crystal & symmetry & system & functional & result \\
\hline
Al6Ge5 & R-3c, #167 & Ga substitutional on Ge (Ga_{Ge}), 18e site at (0.35, 0, 0.25), most favorable growth conditions for the defect & r2SCAN with HSE06 band edges & formation energy with Fermi level in mid gap 0.22 eV \\
Co5Al6 & Immm & - & r²SCAN & net moment 0.0 μB/atom \\